Calculated properties

YbFe2Si2 (I4/mmm) by r2SCAN -> max. atomic moment 2.44 Bohr magnetons, magnetisation μ0M 0.66 T, magnitude of the spin polarisation P at the Fermi energy 50 %, energetic preference for ferromagnetism over the lowest-lying alternative ordering 5 meV per magnetic atom
KRuO3 (P63/mmc) by r²SCANh -> max. atomic moment 1.40 Bohr magnetons, magnetisation μ0M 0.00 T
MnRhTe (F-43m) by r²SCAN+rVV10 -> max. atomic moment 4.03 Bohr magnetons, magnetisation μ0M 0.84 T, magnitude of the spin polarisation P at the Fermi energy 66 %
Sr2MnSbO6 (I4/m) by r²SCAN+U -> max. atomic moment 3.34 Bohr magnetons, magnetisation μ0M 0.37 T, energetic preference for ferromagnetism over the lowest-lying alternative ordering 8 meV per magnetic atom
LaPt3B2 (P6/mmm) by r2SCAN -> max. atomic moment 0.12 Bohr magnetons, magnetisation μ0M 0.03 T, magnitude of the spin polarisation P at the Fermi energy 11 %, energetic preference for ferromagnetism over the lowest-lying alternative ordering 10 meV per magnetic atom
Ba2CoRhO6 (Fm-3m) by r²SCAN+U -> max. atomic moment 2.70 Bohr magnetons, magnetisation μ0M 0.54 T, magnitude of the spin polarisation P at the Fermi energy 100 %, energetic preference for ferromagnetism over the lowest-lying alternative ordering 28 meV per magnetic atom
ThCr2Si2-type BaCo2As2 by r2SCAN -> max. atomic moment 1.12 Bohr magnetons, magnetisation μ0M 0.00 T, magnitude of the spin polarisation P at the Fermi energy 0.0 %, energetic preference for ferromagnetism over the lowest-lying alternative ordering -8.2 meV per magnetic atom
Cr3Ir4O14 (Pnnm) by r²SCAN+U (remark: the magnetic order is undecided) -> max. atomic moment 2.24 Bohr magnetons, magnetisation μ0M 0.00 T, magnitude of the spin polarisation P at the Fermi energy 0.0 %, energetic preference for ferromagnetism over the lowest-lying alternative ordering -34 meV per magnetic atom
Mn2CrTi2N5 (R3m) by r²SCAN+rVV10 (remark: the magnetic order is undecided) -> max. atomic moment 3.43 Bohr magnetons, magnetisation μ0M 0.00 T
V3O7 (P1) by r2SCAN (remark: the magnetic order is undecided) -> max. atomic moment 0.73 Bohr magnetons, magnetisation μ0M 0.09 T, energetic preference for ferromagnetism over the lowest-lying alternative ordering 1 meV per magnetic atom
titanite-type MnSi2O5 by HSE06 -> max. atomic moment 4.18 Bohr magnetons, magnetisation μ0M 0.00 T, energetic preference for ferromagnetism over the lowest-lying alternative ordering -3 meV per magnetic atom
MnZnAs (P21/m) by r2SCAN -> max. atomic moment 3.51 Bohr magnetons, magnetisation μ0M 0.00 T, magnitude of the spin polarisation P at the Fermi energy 0.0 %, energetic preference for ferromagnetism over the lowest-lying alternative ordering -48 meV per magnetic atom